{"compound": "non-crystalline HfO₂ with 6.7 OH nm⁻², on which O-H* + MoO₂Br₂ → O-MoO₂Br* + HBr has taken place", "system": "H2 adsorbed, 1.19 nm² cell", "method": "r²SCAN+rVV10", "remark": "one patch of a glass that a learned potential made", "change in the cell's dipole moment on adsorption (positive if its positive end points outward) [e Å]": 0.02, "zero-point correction to the adsorption energy [eV]": 0.06, "harmonic entropy of adsorption (250 °C, 1 bar) [J/(mol K)]": -78}
{"compound": "bare (100) face of TiN", "system": "(ethylcyclopentadienyl)(pyrrolyl)ruthenium adsorbed, 1.16 nm² cell", "method": "r²SCAN+rVV10", "remark": "a lower, reacted state exists", "change in the cell's dipole moment on adsorption (positive if its positive end points outward) [e Å]": 0.60, "change in work function on adsorption [eV]": -0.95, "zero-point correction to the adsorption energy [eV]": -0.01, "harmonic entropy of adsorption (250 °C, 1 bar) [J/(mol K)]": -198}